rev-vdW-DF2//r2SCAN+rVV10 run on otherwise clean Si(001)-2×1 with one P atom in the nearest top site of the same kind that isn't bonded to the site, reaction H* + H* → H2(g) (recombinative desorption) at the two atoms of one dimer (Si-H and Si-H), 2.36 nm² cell (remark: r2SCAN+rVV10 missed its lab check on barriers) finished: activation barrier = 2.41 eV, reverse barrier (from the adsorbed products) = 0.61 eV
r2SCAN run on a-InGaZnO4 (low density, 4.75 g/cc), In atom (bonded to 4 O; 2.59 Å from the defect) at interstitial H (charge +1; as a hydroxyl; nearest metals In at 2.6 Å, In at 2.6 Å, Zn at 3.7 Å, Zn at 3.7 Å and Zn at 3.8 Å) (remark: such values missed their lab check, which had only other elements; a learned potential made the glass; the sign means little, as η is near 1) finished: quadrupole coupling C_Q of ¹¹⁵In = -210 MHz, field-gradient asymmetry η = 0.98
B2GP-PLYP-D3(BJ)//ωB97X-D3(BJ) run on gas-phase reaction e + CH2FCF2 → C2HF3 + H⁺ + 2e, parent molecule: 1,1,2-trifluoroethyl radical (remark: not checked against measurements) finished: thermochemical threshold energy at 0 K = 15.41 eV
B3LYP-D4/C-PCM run on the second transition state in the aqueous cleavage of the Si-H bond of Si(OSiH3)3-H (a cluster model of silicon's native oxide) by F⁻, 3 further explicit waters, etchant at 1 mol/L, associative path; at this point: Si-O forms, Si-H breaks and 2 H transfers finished: Si-H distance (bond to the leaving group) = 2.363 Å, magnitude of the imaginary frequency = 1117 cm-1
r2SCAN+rVV10 run on Si(111) with a monolayer of H (one on each outermost Si atom), etch step (*Si)3Si• + CCl4(g) → (*Si)3SiCl + CCl3(g) (the dangling bond taking Cl from CCl4), 1.15 nm² cell finished: change in the cell's outward dipole (after the step, with any gaseous product gone, from the surface before the step) = -0.12 e Å
DLPNO-CCSD(T)/CBS//B3LYP-D4 plus ωB97M-V/SMD solvation run on the aqueous cleavage of the Si-O bond of SiF3-OSiH3 (a cluster model of SiO2) by HF2⁻, 3 further explicit waters, etchant at 1 mol/L, associative path (remark: this method missed its lab check; rough, as its top isn't a saddle) finished: Gibbs energy barrier at 25 °C (largest rise from the reactants or any minimum reached first) = 30.8 kJ/mol, log10 of the Eyring rate per bond in s⁻¹ (25 °C, 1 mol/L of etchant) = 7.4
rev-vdW-DF2 run on Al(C2H5)(acac) adsorbed on Al/Sc-terminated Al3Sc(111), acac: acetylacetonate finished: shortest bond from adsorbate Al to surface Al = 2.60 Å, shortest bond from adsorbate Al to surface Sc = 2.94 Å, shortest bond from adsorbate C to surface Al = 2.16 Å, shortest bond from adsorbate C to surface Sc = 2.63 Å, shortest bond from adsorbate O to surface Al = 1.92 Å, shortest bond from adsorbate O to surface Sc = 2.35 Å
LAK ΔSCF on r2SCAN geometries run on non-crystalline In–Ga–Zn oxide with [In]:[Ga]:[Zn] = 1:3:6, O atom (neighbours Ga at 1.82 Å (which has 4 O), Zn at 1.87 Å (4 O), Zn at 1.90 Å (4 O); 2.68 Å from the defect) at interstitial H (charge -1; as H on metal; nearest metals Zn at 1.6 Å, Zn at 1.6 Å, In at 2.7 Å, Zn at 3.1 Å and Zn at 3.2 Å) (remark: not checked against measurements; a learned potential made the glass; usually not the lowest form at this charge; includes a lasting rearrangement of the glass; without the cell's charged background, about 0.2 eV higher per unit of positive charge) finished: core-level O 1s binding-energy shift (relative to its element's mean in the defect-free film) = -0.60 eV
transition-state theory on r2SCAN+rVV10 run on bare tungsten(110), HfCl4 adsorbed on a full inhibitor layer of diethyl disulfide (bound by Et2S2 → 2 C2H5S*; 2.7 per nm²), less one molecule per cell,, 1.48 nm² cell (remark: not checked against measurements; it binds more strongly between the inhibitors; with estimated vibrations) finished: Arrhenius activation energy of molecular desorption (250 °C) = 0.50 eV, log10 of the prefactor of molecular desorption in s⁻¹ (250 °C) = 16.5, log10 of the rate constant of molecular desorption in s⁻¹ (150 °C) = 10.5, log10 of the rate constant of molecular desorption in s⁻¹ (250 °C) = 11.6, log10 of the rate constant of molecular desorption in s⁻¹ (350 °C) = 12.4
PBE0-D3(BJ)//ωB97X-D3(BJ) run on the gas-phase ion-pair formation e⁻ + HfCp(NH2)3 → HfCp(NH2)2⁺ + NH2⁻ + e⁻ (remark: not checked against measurements) finished: thermochemical threshold energy at 0 K = 9.20 eV
HSE06 on r2SCAN geometries run on non-crystalline In–Ga–Zn oxide with [In]:[Ga]:[Zn] = 3:1:1, In atom (neighbours O at 2.06, 2.10, 2.12, 2.17 and 2.30 Å; nearest metal In at 3.23 Å; 4.41 Å from the defect) at an O vacancy (charge +1; the missing O was bonded to 3 In and 1 Ga; nearest metals In at 1.9 Å, Ga at 2.0 Å, In at 2.7 Å, In at 2.7 Å and In at 3.6 Å) (remark: a learned potential made the glass; this form is never the stable one in HSE06) finished: net s spin on the atom (in its PAW sphere) = 0.004 electrons, net p spin on the atom (in its PAW sphere) = 0.003 electrons, net d spin on the atom (in its PAW sphere) = 0.001 electrons
harmonic transition-state theory on rev-vdW-DF2 run on surface reaction SiH2I(a) → SiH2(a) + I(a) on the Si termination of TiSi(210) (unit cell axes b < c < a) (remark: this method missed its lab check on barriers; the saddle has no imaginary mode on a rigid slab) finished: log10 of the forward rate constant in s⁻¹ (200 °C) = 11.4, log10 of the forward rate constant in s⁻¹ (300 °C) = 11.6, log10 of the forward rate constant in s⁻¹ (400 °C) = 11.7, log10 of the backward rate constant in s⁻¹ (300 °C, per site at unit coverages) = 11.0
transition-state theory on optB88-vdW//r2SCAN+rVV10 run on amorphous HfO2 with 6.7 OH per nm², acetic acid adsorbed, 1.19 nm² cell, gas at 10 Pa (remark: not checked against measurements; one patch of a glass that a learned potential made) finished: log10 of the equilibrium fractional coverage by the intact molecule, ignoring reactions (250 °C) = -1.3
rev-vdW-DF2//r2SCAN+rVV10 run on ZnCl2(100) (δ polymorph), reaction Zn(C2H5)* + Cl* + C2H6(g) → Zn(C2H5)2* + HCl(g) at a top Zn atom (originally bonded to 4 Cl), 1.82 nm² cell (remark: not checked against measurements; a state may be metastable) finished: reaction energy of the ligand's uptake = 2.03 eV
HSE06 on r2SCAN geometries run on non-crystalline In–Ga–Zn oxide with [In]:[Ga]:[Zn] = 1:1:2, O atom (bonded to 3 Zn at 1.88 to 1.91 Å), defect-free, quenched sample 2 (remark: such values missed their lab check; a learned potential made the glass) finished: quadrupole coupling C_Q of ¹⁷O = 4.94 MHz
r2SCAN-D4//ωB97X-D3(BJ) run on unimolecular decomposition of SiF3Cl(g) to SiF3(g) and Cl(g) (remark: not checked against measurements) finished: bond dissociation energy at 0 K = 4.93 eV